Calculated properties

PBE0-D3(BJ)//ωB97X-D3(BJ) run on gas-phase protolysis of SiF(CH3)2(N(CH3)2) with HF to SiF2(CH3)(N(CH3)2) + CH4 (remark: the same calculation in ωB97M-V missed its lab check on activation energies) finished: activation enthalpy at 298 K relative to the separated reactants on the singlet surface = 111.9 kJ/mol
HISS run on diamond cubic Si (Fd-3m), Pt on Si's site next to interstitial F, net spin 1 μB at charge 0 and 0 μB at charge -1, in a metastable form at charge -1 (remark: such values missed their lab check) finished: PL FWHM (0 K, hole capture, initial charge -1) = 0.13 eV